Simulation summary

When a Si atom (bonded to 1 H at 1.48 Å and 3 C at 1.88 Å; 0.9 Å into the 4H-SiC from the interface at the Si face (0001) of 4H-SiC) in a stack of Al2O3 on 4H-SiC(0001) is calculated with HSE06 ΔSCF (remark: atoms' shifts narrowly missed their lab check; one small model of the interface; the frozen core made Si's shifts 12% too large in test molecules), the ΔBE(Si 2p) vs. the 4H-SiC interior mean is -0.16 eV. When the gas-phase dissociation MoCp2(OH) → MoCp(OH) + Cp is calculated with PBE0-D3(BJ)//ωB97X-D3(BJ) (remark: not checked against measurements), the bond dissociation energy D_0 is 3.10 eV. We ran r2SCAN+rVV10 on the removal of one surface atom as CuF2(g) on Cu(111) + 4.6 F/nm² (adsorbed on the bare surface) (simulation cell with a 0.66 nm² cross-section parallel to the surface) (remark: not checked against measurements; an upper bound) and found that its E$_{removal}$ (easiest site found, any ligands from the surface) is 4.64 eV. When gaseous Rh(NMe2) (name: (dimethylamido)rhodium) is calculated with binary-encounter-Bethe (BEB) theory on Hartree-Fock orbitals with an ωB97M-V threshold (remark: not checked against measurements; Hartree-Fock's electronic state may differ from DFT's), the total cross section for ionization by electron impact at 50 eV is 14.0 Å², the total cross section for ionization by electron impact at 70 eV is 14.7 Å², the total cross section for ionization by electron impact at 100 eV is 14.3 Å², the total cross section for ionization by electron impact at 200 eV is 11.5 Å², the total cross section for ionization by electron impact at 500 eV is 6.86 Å² and the total cross section for ionization by electron impact at 1000 eV is 4.19 Å². When an O atom (neighbours Zn at 1.90 Å (which has 3 O), Ga at 1.96 Å (5 O), In at 2.23 Å (5 O), In at 2.49 Å (5 O); 3.26 Å from the defect) at an O vacancy (charge +2; the missing O was bonded to 1 Ga and 2 Zn; nearest metals Zn at 2.1 Å, Zn at 3.1 Å, Zn at 3.3 Å, Zn at 3.4 Å and In at 3.4 Å) in amorphous InGaZnO4 of low density (5.24 g/cm³) (1 eV broadening, energy scale calibrated to ZnO's measured peak) is calculated with LAK with a full core hole on r2SCAN geometries (remark: not checked against measurements; a learned potential made the glass; includes a lasting rearrangement of the glass), the O K-edge XAS peak cross-section (1st of 2 peaks) is 0.98 Mb and the oxygen K-edge photoabsorption cross section at peak 2 of 2 is 0.62 Mb. We ran harmonic transition-state theory on optB88-vdW//rev-vdW-DF2 on the elementary step AlH$_3$F* + TiF$_3$* → TiHF$_3$* + AlH$_2$F* on the Al-terminated (110) surface of γ-TiAl (remark: the same calculation in rev-vdW-DF2 missed its lab check on barriers; a bond is so stretched that an adsorbate may be little more than its pieces; the barrier may be far too high, as the path may not begin at the reactant's lowest pose; the path may not begin at the reactant's pose) and found that its log₁₀(k$_1$/s⁻¹), forward step, per site with θ = 1 for each adsorbed reactant, T = 200 °C is 5.6, its log₁₀(k$_1$/s⁻¹), forward step, per site with θ = 1 for each adsorbed reactant, T = 300 °C is 6.8, its log₁₀(k$_1$/s⁻¹), forward step, per site with θ = 1 for each adsorbed reactant, T = 400 °C is 7.6 and its log10 k$_b$ (s⁻¹ per site, unit coverages) at 300 °C is 5.2. When orthorhombic tungsten dioxide [Pnma] is calculated with r2SCAN+rVV10//rev-vdW-DF2 (remark: not checked against measurements), the E$_{form}$ is -2.15 eV/atom. Experiment gives WO2 (P21/c) a formation enthalpy of -134 kcal/mol, or -1.94 eV/atom. We ran DFT (r2SCAN) on the rutile SnO$_2$ (112)[1$\bar{1}$0] symmetric tilt grain boundary and found that its r$_{min}$(O–O) is 2.39 Å, its min. O–Sn distance, d$_{min}$ is 1.95 Å and its r$_{min}$(Sn–Sn) is 3.09 Å. When the reactant-side complex (gas-phase insertion, PtCl2(CO)2 + SiH2 → Pt(SiH2Cl)Cl(CO)2) (singlet) is calculated with ωB97M-V//ωB97X-D3(BJ) (remark: not checked against measurements), the enthalpy at 298 K with respect to the infinitely separated reactants is -66.0 kJ/mol. We ran scalar-relativistic MP2 on a neutral Na atom interacting with a neutral La atom in vacuum (lowest-energy electronic solution found, classical scattering integral over the repulsive part of the pair potential, energy as E$_{CM}$) (remark: not checked against measurements; less sure, as one determinant describes the pair poorly) and found that its σ$_{MT}$(E = 100 eV) is 3.96 Å², its σ$_{MT}$(E = 300 eV) is 2.22 Å², its σ$_{MT}$(E = 1000 eV) is 1.12 Å² and its σ$_{MT}$(E = 3000 eV) is 0.528 Å². When a freestanding 0.67 nm thick membrane with (110) surface orientation, made of molybdenum [Im$\bar{3}$m] (thickness: 3 atomic layers, adsorbate: Cl (ordered, top side only), coverage: 7.1 atoms/nm²) is calculated with DFT (r2SCAN), the relaxed interlayer spacing d_1,2 (layers numbered from the top) is 2.196 Å and the relaxed interlayer spacing d_2,3 (layers numbered from the top) is 2.152 Å. When a Ga atom (neighbours O at 1.84, 1.85 and 1.87 Å; nearest metal Zn at 2.67 Å; 2.77 Å from the defect) with the most spin in its sphere at an O vacancy holding one H (charge 0; as H on metal; the missing O was bonded to 1 Ga and 2 Zn; nearest metals Zn at 1.8 Å, Zn at 2.1 Å, Zn at 2.7 Å, Zn at 2.8 Å and Ga at 2.8 Å) in amorphous GaZnO_x (Ga/Zn = 1/5) is calculated with HSE06 on r2SCAN geometries (remark: not checked against measurements; a learned potential made the glass; the structure isn't a minimum in HSE06; this method's Ga and In couplings were 30 to 70% too small in two measured radicals; the isotropic part lacks core polarization; this form is never the stable one in HSE06), the isotropic component of the ⁶⁹Ga hyperfine coupling tensor is 1118 MHz, the principal value of A(⁶⁹Ga) with the smallest magnitude is 1061 MHz, the principal ⁶⁹Ga hyperfine coupling constant of intermediate magnitude is 1069 MHz and the ⁶⁹Ga hyperfine principal value (largest in magnitude) is 1223 MHz.